First-principles data

crystal; space group; case; theory; result
hexagonal Ru; P6₃/mmc, no. 194; rhodium atoms randomly occupying ruthenium lattice sites, 6.2 defects per 100 lattice sites; PBEsol; "shortest distance from Rh to the nearest Rh 2.64 Å; shortest distance from Rh to the nearest Ru 2.62 Å; shortest distance from Ru to the nearest Ru 2.59 Å"
Al; Fm-3m; randomly placed Rh atoms on Al sites, 12.0 per 100 lattice sites; PBEsol; "shortest distance from Rh to the nearest Rh 2.85 Å; shortest distance from Rh to the nearest Al 2.51 Å; shortest distance from Al to the nearest Al 2.59 Å"